First-principles data

DD-PBE0 on r2SCAN geometries run on tungsten interstitial in amorphous Si4O5N2, net charge +1, mean of the cells (remark: not checked against measurements; a learned potential made the glass) finished: Em for migration 10 Å away from the lowest-energy site = 3.67 eV